{"formula": "BeCN2", "sg": "I-4m2", "case": "Be self-interstitial", "xc": "r²SCAN with HSE06 band edges", "remark": "further charges may be stable", "(+2/0) CTL above the VBM [eV]": 1.60, "(+2/0) CTL below the CBM [eV]": 3.41}
{"formula": "Ag2Zr(SeO3)2F2", "sg": "Cmce", "case": "Tm replacing Ag, 8d site (0.22, 0, 0)", "xc": "r²SCAN with HSE06 band edges", "remark": "further charges may be stable; 4f levels left out", "(+2/0) CTL above the VBM [eV]": 2.28, "(+2/0) CTL below the CBM [eV]": 1.48}
{"formula": "Na3SbO3", "sg": "I-43m", "case": "Cr replacing Sb", "xc": "r²SCAN with HSE06 band edges", "(+1/0) CTL above the VBM [eV]": 1.21, "(+1/0) CTL below the CBM [eV]": 2.88, "(0/-1) CTL above the VBM [eV]": 3.23, "(0/-1) CTL below the CBM [eV]": 0.85}
{"formula": "CdAl4As4Se", "sg": "R3m", "case": "antisite As on the Se sublattice", "xc": "DFT-HSE06", "remark": "further charges may be stable", "(0/-1) CTL above the VBM [eV]": 0.56, "(0/-1) CTL below the CBM [eV]": 1.68}
{"formula": "Mg5Se4S", "sg": "Immm", "case": "interstitial S", "xc": "DFT-HSE06", "(+1/0) CTL above the VBM [eV]": 0.01, "(+1/0) CTL below the CBM [eV]": 2.68}
{"formula": "2H-WSe2", "sg": "P63/mmc", "case": "F replacing Se", "xc": "DFT-HSE06", "(+1/0) CTL above the VBM [eV]": 0.74, "(+1/0) CTL below the CBM [eV]": 0.78, "(0/-1) CTL above the VBM [eV]": 1.44, "(0/-1) CTL below the CBM [eV]": 0.08}
{"formula": "zinc-blende GeSi", "sg": "F-43m", "case": "interstitial Mn", "xc": "r²SCAN with HSE06 band edges", "(+2/+1) CTL above the VBM [eV]": 0.19, "(+2/+1) CTL below the CBM [eV]": 0.91, "(+1/0) CTL above the VBM [eV]": 0.70, "(+1/0) CTL below the CBM [eV]": 0.40}
{"formula": "RbZn4(BO3)3", "sg": "P2/c", "case": "Li replacing Zn, Wyckoff site 4g, x = 0.49, y = 0.15, z = 0.12", "xc": "DFT-HSE06", "remark": "further charges may be stable", "(0/-1) CTL above the VBM [eV]": 0.72, "(0/-1) CTL below the CBM [eV]": 4.05}
{"formula": "h-BN", "sg": "P63/mmc", "case": "N self-interstitial", "xc": "DFT-HSE06", "(+1/0) CTL above the VBM [eV]": 0.44, "(+1/0) CTL below the CBM [eV]": 5.08, "(0/-1) CTL above the VBM [eV]": 2.01, "(0/-1) CTL below the CBM [eV]": 3.51, "(-1/-3) CTL above the VBM [eV]": 3.55, "(-1/-3) CTL below the CBM [eV]": 1.97}
{"formula": "ordered Bi2Se1.5S1.5", "sg": "Pmc21", "case": "vacant S site, site 2b, x/a = 0.5, y/b = 0.45, z/c = 0.27", "xc": "r²SCAN+rVV10 with HSE06 band edges", "remark": "further charges may be stable", "(+2/0) CTL above the VBM [eV]": 1.33, "(+2/0) CTL below the CBM [eV]": 0.35}
{"formula": "ordered CdTe0.25Se0.75", "sg": "P-43m", "case": "antisite Te on the Cd sublattice", "xc": "r²SCAN+rVV10 with HSE06 band edges", "(+2/+1) CTL above the VBM [eV]": 0.34, "(+2/+1) CTL below the CBM [eV]": 1.06, "(+1/0) CTL above the VBM [eV]": 0.61, "(+1/0) CTL below the CBM [eV]": 0.79}
{"formula": "Ba-Zn-Bi compound Ba2ZnBi2", "sg": "Ibam", "case": "Li replacing Zn", "xc": "DFT-HSE06", "(0/-1) CTL above the VBM [eV]": 0.01, "(0/-1) CTL below the CBM [eV]": 0.54}
{"formula": "Bi2ZnZrO6 (bismuth zinc zirconium oxide)", "sg": "R3", "case": "antisite Zn on the Zr sublattice", "xc": "r²SCAN with HSE06 band edges", "remark": "further charges may be stable", "(+2/-2) CTL above the VBM [eV]": 1.05, "(+2/-2) CTL below the CBM [eV]": 3.21}
{"formula": "KH", "sg": "Fm-3m", "case": "Cd on K's site", "xc": "DFT-HSE06", "remark": "further charges may be stable", "(+1/-1) CTL above the VBM [eV]": 3.00, "(+1/-1) CTL below the CBM [eV]": 1.50}
{"formula": "ordered AgAlSe1.5S0.5", "sg": "C2", "case": "N replacing Se, Wyckoff 4c, x = 0.25, y = 0.73, z = 0.72", "xc": "DD-RSH-CAM", "remark": "further charges may be stable", "(0/-1) CTL above the VBM [eV]": 0.69, "(0/-1) CTL below the CBM [eV]": 2.43}
{"formula": "AgZnPO4", "sg": "P21", "case": "Zn self-interstitial", "xc": "r²SCAN with HSE06 band edges", "remark": "further charges may be stable", "(+2/0) CTL above the VBM [eV]": 2.51, "(+2/0) CTL below the CBM [eV]": 1.39}